Calculated properties

Crystal & Case & Method & Remark & 0 K thermochemical threshold energy [eV] \\
\hline
the gas-phase dissociative electron attachment e⁻ + [LiI]2 → LiI⁻ + LiI & - & r²SCAN-D4//ωB97X-D3(BJ) & not checked against measurements & 1.08 \\
gas-phase electron-impact dissociative ionization AlH2Br + e⁻ → Br⁺ + AlH2 + 2e⁻ & - & CCSD(T)//ωB97X-D3(BJ) & not checked against measurements & 16.10 \\
gas-phase DEA reaction SiHF2Br + e⁻ → SiHFBr + F⁻ & - & B2GP-PLYP-D3(BJ)//ωB97X-D3(BJ) & not checked against measurements & 3.34 \\
gas-phase ion-pair dissociation e⁻ + SBr2 → SBr⁺ + Br⁻ + e⁻ & - & ωB97M-V//ωB97X-D3(BJ) & not checked against measurements & 8.17 \\
the gas-phase dissociative electron attachment e⁻ + MoF3Cl2 → MoF3Cl⁻ + Cl & - & r²SCAN-D4//ωB97X-D3(BJ) & not checked against measurements & 0.53 \\
electron-attachment-induced fragmentation of vapor-phase PtO(OH)2 into Pt(OH)2⁻ and neutral O & - & ωB97M-V//ωB97X-D3(BJ) & not checked against measurements & 0.37 \\
gas-phase DEA reaction NO2 + e⁻ → NO + O⁻ & - & B2GP-PLYP-D3(BJ)//ωB97X-D3(BJ) & not checked against measurements & 1.73 \\
gas-phase electron-impact dissociative ionization ScCl2I + e⁻ → Cl⁺ + ScClI + 2e⁻ & - & ωB97M-V//ωB97X-D3(BJ) & not checked against measurements & 17.96 \\
the gas-phase dissociative electron attachment e⁻ + 1-C4H8 → CH3CHCHCH2 + H⁻ & parent molecule: 1-butene & ωB97M-V//ωB97X-D3(BJ) & not checked against measurements & 2.77 \\
gas-phase ion-pair formation e⁻ + ZnMe(SH) → ZnMe⁺ + SH⁻ + e⁻ & - & ωB97M-V//ωB97X-D3(BJ) & not checked against measurements & 8.71 \\
the gas-phase ion-pair formation e⁻ + NtBu → tBu⁻ + N⁺ + e⁻ & parent molecule: tert-butylnitrene & PBE0-D3(BJ)//ωB97X-D3(BJ) & not checked against measurements & 18.04 \\
gas-phase DEA reaction CF2ClBr + e⁻ → CFClBr + F⁻ & - & CCSD(T)//ωB97X-D3(BJ) & not checked against measurements & 1.52 \\
the gas-phase ion-pair formation e⁻ + LaO(OH) → LaO⁺ + OH⁻ + e⁻ & - & r²SCAN-D4//ωB97X-D3(BJ) & not checked against measurements & 8.32 \\
gas-phase dissociative ionization e⁻ + HfH(NMe2)2 → HfH(NMe2)⁺ + NMe2 + 2 e⁻ & - & PBE0-D3(BJ)//ωB97X-D3(BJ) & not checked against measurements & 10.18 \\
the gas-phase dissociative electron attachment e⁻ + MoCl4(OEt) → MoCl4 + OEt⁻ & - & PBE0-D3(BJ)//ωB97X-D3(BJ) & not checked against measurements & 0.70 \\
gas-phase electron-impact dissociative ionization GeCl(OH)2 + e⁻ → Cl⁺ + Ge(OH)2 + 2e⁻ & - & B2GP-PLYP-D3(BJ)//ωB97X-D3(BJ) & not checked against measurements & 14.70 \\
dissociative ionization of gaseous MoCl2(OH) to MoCl2⁺ + OH + 2e⁻ by electron impact & - & B2GP-PLYP-D3(BJ)//ωB97X-D3(BJ) & not checked against measurements & 12.87 \\
the gas-phase dissociative electron attachment e⁻ + WO2(NH2) → WO(NH2) + O⁻ & - & PBE0-D3(BJ)//ωB97X-D3(BJ) & not checked against measurements & 5.95 \\
gas-phase DEA reaction ZrCl3(OSiH3) + e⁻ → ZrCl2(OSiH3) + Cl⁻ & - & ωB97M-V//ωB97X-D3(BJ) & not checked against measurements & 1.38 \\
the gas-phase dissociative ionization e⁻ + NbCl → Nb + Cl⁺ + 2 e⁻ & - & B2GP-PLYP-D3(BJ)//ωB97X-D3(BJ) & not checked against measurements & 17.46 \\
gas-phase dissociative ionization e⁻ + SnMe3Br → SnMe2Br + CH3⁺ + 2 e⁻ & - & ωB97M-V//ωB97X-D3(BJ) & not checked against measurements & 12.67 \\
gas-phase electron-impact dissociative ionization SiH2(NH2) + e⁻ → H⁺ + SiH(NH2) + 2e⁻ & - & r²SCAN-D4//ωB97X-D3(BJ) & not checked against measurements & 16.01 \\
the gas-phase dissociative electron attachment e⁻ + WF6(SMe2) → WF5(SMe2) + F⁻ & - & PBE0-D3(BJ)//ωB97X-D3(BJ) & not checked against measurements & 0.61 \\
gas-phase dissociative electron attachment e⁻ + InHEt2 → InHEt + C2H5⁻ & - & B2GP-PLYP-D3(BJ)//ωB97X-D3(BJ) & not checked against measurements & 2.75 \\